BaNiSn2Ge in I4mm, no. 107, (112) face, outermost layer Ge, subsurface BaSn2 by r²SCAN → work function 3.5 eV
Mg13Al14 in Im-3m, no. 229, (310) face, outermost layer Mg, subsurface Mg2Al2 by r²SCAN → work function 3.7 eV
V8N in P4_2/mnm, no. 136, (100) face, outermost layer V, subsurface V and 2 V by r²SCAN → work function 4.8 eV
IrSn4 in P3_121, no. 152, (10-11) face, outermost layer Sn, subsurface 2 Sn by r²SCAN → work function 4.3 eV
Zr5Al3 in I4/mcm, no. 140, (110) face, outermost layer Zr2Al2, subsurface 2 Zr by r²SCAN → work function 4.1 eV [experiment: Zr5Al3 (phase not stated): work function = 3 eV (1550 K, approximate)]
AlTi3N4 in Pm-3m, (210) surface, ending in Ti2N2 over AlTiN2 by r²SCAN → work function 2.8 eV
NiIr2 in Immm, no. 71, (011) face, outermost layer Ni, subsurface Ir by r²SCAN → work function 4.7 eV
NbRh in P2/m, no. 10, (001) face, outermost layer NbRh, subsurface NbRh by r²SCAN → work function 4.5 eV
Mg2Rh3Sb2 in R3m, no. 160, (10-11) face, outermost layer Mg, subsurface Rh, Sb, Rh, Mg and Rh by r²SCAN → work function 3.6 eV
Sc6Mg2N in Fm-3m, no. 225, (100) face, outermost layer Sc4N, subsurface Sc2Mg2 by r²SCAN → work function 3.3 eV
EuIrAl4Si2 in P4/mmm, no. 123, (100) face, outermost layer EuIrAl2, subsurface Al2Si2 by r²SCAN → work function 4.0 eV
BaMgSi in P4/nmm, (001) surface, ending in Ba over Si by r²SCAN → work function 1.6 eV
Fe2CoAl in Immm, no. 71, (011) face, outermost layer Al, subsurface Fe by r²SCAN → work function 4.2 eV
Sr4Rh2CuZn in P-6m2, no. 187, (0001) face, outermost layer Sr, subsurface RhCu by r2SCAN+rVV10 → work function 2.8 eV
cubic Laves phase LuFe2, (110) face, outermost layer LuFe, subsurface Fe by r²SCAN → work function 3.4 eV
C11b Zr2Pd, (101) face, outermost layer Zr, subsurface Zr by r²SCAN → work function 3.5 eV